Calculated properties

Pb$_2$SSe, two-dimensional crystal; DFT (LDA); E$_{vac}$ − E$_{CBM}$ 3.31 eV
Fe2P3O10 (space group P21/m); PBE+U; formation energy from the elements -2.40 eV/atom